Simulation summary

revTPSS predicts that InAlPBi in Pmc21 has a density of states N(E) averaged over approximately E_F ± 0.2 eV of 0.029 states/eV per atom.
MS-B86bl predicts that Sr2CaAg in P4mm has a density of states N(E) averaged over approximately E_F ± 0.2 eV of 0.982 states/eV per atom.
LDA (VWN) predicts that L12 Co3Ti (-1.5% equibiaxial strain in (001)) has a density of states N(E) averaged over approximately E_F ± 0.2 eV of 1.493 states/eV per atom, an average Fermi velocity of 2.258 10⁵ m/s and a maximum spin magnetic moment on a single atom of 0.000 Bohr magnetons.
r2SCAN+D3(BJ)+SOC predicts that NbTaGe in Fmmm, #69 has a density of states N(E) averaged over approximately E_F ± 0.2 eV of 0.557 states/eV per atom.
TPSS gives W2Nb2CN in I-4m2, #119 a density of states N(E) averaged over approximately E_F ± 0.2 eV of 0.394 states/eV per atom.
HSE06 gives V3NbC4 in Pmm2, #25 a density of states N(E) averaged over approximately E_F ± 0.2 eV of 0.392 states/eV per atom.
PBEsol predicts that PdPtNi2GeSi in P4mm (-1.6% uniaxial strain along [110]) has a density of states N(E) averaged over approximately E_F ± 0.2 eV of 0.182 states/eV per atom, a strain energy E_s of 2.673 meV atom⁻¹ and a uniaxial stress (+ tensile, − compressive) of -4.195 GPa.
vdW-DF2 gives W2Zr2C3 in Imm2, #44 a density of states N(E) averaged over approximately E_F ± 0.2 eV of 0.460 states/eV per atom.